Computed values

Calculations on gaseous Ge(OH)(acac) (name: (acetylacetonato)(hydroxo)germanium) with G0W0@ωB97X-D3(BJ)//ωB97X-D3(BJ) (remark: not checked against measurements) yield a binding energy of occupied level 17 (counted from the highest, with levels of like energy grouped) of 23.0 eV, a binding energy of occupied level 18 (counted from the highest, with levels of like energy grouped) of 24.2 eV, a binding energy of occupied level 19 (counted from the highest, with levels of like energy grouped) of 25.1 eV, a binding energy of occupied level 20 (counted from the highest, with levels of like energy grouped) of 29.7 eV and a binding energy of occupied level 21 (counted from the highest, with levels of like energy grouped) of 31.9 eV.

Calculations on gaseous Hacnac (name: 4-methylamino-3-penten-2-one) with G0W0@ωB97X-D3(BJ)//ωB97X-D3(BJ) (remark: not checked against measurements) yield a binding energy of occupied level 17 (counted from the highest, with levels of like energy grouped) of 21.9 eV, a binding energy of occupied level 18 (counted from the highest, with levels of like energy grouped) of 23.2 eV, a binding energy of occupied level 19 (counted from the highest, with levels of like energy grouped) of 23.6 eV, a binding energy of occupied level 20 (counted from the highest, with levels of like energy grouped) of 24.9 eV, a binding energy of occupied level 21 (counted from the highest, with levels of like energy grouped) of 29.1 eV and a binding energy of occupied level 22 (counted from the highest, with levels of like energy grouped) of 30.8 eV.